DFT results

When interstitial silver (Ag_i) in sapphire (Al2O3) (charge +2, spin 1/2, about Ci symmetry, nucleus: Al with 6 O at 1.80 to 2.10 Å, 2.87 Å from the atom with the most spin, mean of 2 alike) is calculated with DD-PBE0 on HSE06 geometries (remark: the isotropic part lacks core polarization), the isotropic component of the aluminum-27 hyperfine interaction is -4.13 MHz and the axial part b of the aluminum-27 hyperfine interaction (A∥ = A_iso + 2b) is 0.46 MHz.
When a titanium–magnesium defect pair (Ti_Al–Mg_Al) in AlN (charge -1, spin 1/2, about Cs symmetry, nucleus: Al with 4 N at 1.85 to 1.89 Å, 3.03 Å from the atom with the most spin, mean of 2 alike) is calculated with hybrid DFT (HSE06) (remark: the isotropic part lacks core polarization), the isotropic component of the aluminum-27 hyperfine interaction is 14.8 MHz and the axial part b of the aluminum-27 hyperfine interaction (A∥ = A_iso + 2b) is 0.77 MHz.